{"formula": "LiTiNO", "sg": "#59", "xc": "r²SCAN", "formation energy [eV/atom]": -2.29}
{"formula": "ZnSnSi₂O₆", "sg": "#148", "xc": "r2SCAN+rVV10", "formation energy [eV/atom]": -2.34}
{"formula": "scandium cobalt silicide (Sc₅Co₄Si)", "sg": "#123", "xc": "SevenNet-l3i5 (machine-learned potential)", "formation energy [eV/atom]": -0.42}
{"formula": "Au₅Al₃ intermetallic", "sg": "#65", "xc": "r2SCAN+SOC", "formation energy [eV/atom]": -0.26}
{"formula": "Nb2Ru", "sg": "I4/mmm", "xc": "LDA", "formation energy [eV/atom]": -0.13}
{"formula": "SrMg2Au2Al2", "sg": "R-3m", "xc": "rMS-RPBEl", "formation energy [eV/atom]": -0.49}
{"formula": "Nb2Pt2Se5Te3", "sg": "P3m1", "xc": "HSE06", "remark": "doubtful: it includes the strain energy of another functional's geometry", "formation energy [eV/atom]": -0.53}
{"formula": "BaCu3InS4", "sg": "Ama2", "xc": "rSCAN", "remark": "doubtful: it includes the strain energy of another functional's geometry", "formation energy [eV/atom]": -0.91}
{"formula": "zirconium iridium selenide (Zr₆IrSe₂)", "sg": "#189", "xc": "r2SCAN+rVV10", "remark": "doubtful: it includes the strain energy of another functional's geometry", "formation energy [eV/atom]": -0.94}
{"formula": "cesium sodium hafnium selenide (Cs₂Na₂HfSe₄)", "sg": "#21", "xc": "PBEsol", "formation energy [eV/atom]": -1.23}
{"formula": "Mo4Se6TeS", "sg": "P1", "xc": "r2SCAN+D3(BJ)-ATM", "remark": "doubtful: it includes the strain energy of another functional's geometry", "formation energy [eV/atom]": -0.62}
{"formula": "Ni₂AgPb intermetallic", "sg": "#225", "xc": "r²SCAN", "formation energy [eV/atom]": 0.22}
{"formula": "Mg₃Y₃PtAuAl", "sg": "#174", "xc": "LDA", "remark": "doubtful: it includes the strain energy of another functional's geometry", "formation energy [eV/atom]": -0.67}
{"formula": "Hf2Zr2CN3", "sg": "P3m1", "xc": "MACE-MPA-0 (machine-learned potential)", "formation energy [eV/atom]": -1.51}
{"formula": "titanium cobalt oxide (Ti₄CoO₈)", "sg": "#12", "xc": "HSE06", "remark": "doubtful: it includes the strain energy of another functional's geometry", "formation energy [eV/atom]": -2.79}
{"formula": "Cs₄Ag₂AsBi", "sg": "#38", "xc": "r²SCAN", "formation energy [eV/atom]": -0.46}
{"formula": "niobium tungsten vanadium sulfide (Nb₂WVS₈)", "sg": "#25", "xc": "r2SCAN-L", "remark": "doubtful: it includes the strain energy of another functional's geometry", "formation energy [eV/atom]": -1.08}
{"formula": "WTa₂Si₂C₅", "sg": "#160", "xc": "SG4", "remark": "doubtful: it includes the strain energy of another functional's geometry", "formation energy [eV/atom]": 0.20}
{"formula": "Ba2SrCaSe3S", "sg": "P1", "xc": "r2SCAN+rVV10+SOC", "remark": "doubtful: it includes the strain energy of another functional's geometry", "formation energy [eV/atom]": -2.38}
{"formula": "Rh3Ni3Ru2Al8", "sg": "P4/mmm", "case": "P4/mmm order with 50% unlike pairs", "xc": "PET-OMat-S (machine-learned potential)", "formation energy [eV/atom]": -0.83}
{"formula": "FePtPdNi₅ intermetallic", "sg": "#123", "xc": "PET-OMat-S (machine-learned potential)", "formation energy [eV/atom]": -0.05}
{"formula": "CH₃Cl", "sg": "#14", "xc": "SOGGA11", "remark": "doubtful: it includes the strain energy of another functional's geometry", "formation energy [eV/atom]": -0.15}
{"formula": "RuRh intermetallic", "sg": "#51", "xc": "PET-OMat-S (machine-learned potential)", "formation energy [eV/atom]": 0.03}
{"formula": "BS", "sg": "#186", "xc": "HSE06", "remark": "doubtful: it includes the strain energy of another functional's geometry", "formation energy [eV/atom]": 0.56}